Computed values

- C15H13Cl2CoN5S (P-1): r2SCAN+rVV10 net magnetization 0.00 μ_B/atom
- Ca<sub>2</sub>TaVO<sub>6</sub> (P2<sub>1</sub>/c, monoclinic): r2SCAN+U net magnetization 0.00 μ_B/atom
- Ti<sub>4</sub>CuAu<sub>3</sub> (P4mm, tetragonal): DFT (r2SCAN) net magnetization 0.00 μ_B/atom
- C6H14Cl5MoN2O2 (P-1): r2SCAN+rVV10 net magnetization 0.00 μ_B/atom
- YMn6Ge6 (Immm): DFT (r2SCAN) net magnetization 0.00 μ_B/atom
- ScCo<sub>4</sub>Al<sub>3</sub> (P4/mmm, tetragonal): DFT (r2SCAN) net magnetization 0.00 μ_B/atom
- Ti<sub>2</sub>TaPt<sub>3</sub> (Imma, orthorhombic): DFT (r2SCAN) net magnetization 0.19 μ_B/atom
- Cs<sub>2</sub>Rb<sub>3</sub>UO<sub>6</sub> (C2/m, monoclinic): DFT (r2SCAN) net magnetization 0.08 μ_B/atom
- MnCuZnGa (F-43m, cubic): DFT (r2SCAN) net magnetization 0.91 μ_B/atom
- Sr<sub>4</sub>Zn<sub>3</sub>Al (Pmm2, orthorhombic): DFT (r2SCAN) net magnetization 0.09 μ_B/atom
- Mg<sub>2</sub>Zr<sub>4</sub>Ti (Cmmm, orthorhombic): DFT (r2SCAN) net magnetization 0.00 μ_B/atom
- KTc<sub>2</sub>O<sub>2</sub>F<sub>9</sub> (P2/c, monoclinic): r2SCAN+rVV10 net magnetization 0.14 μ_B/atom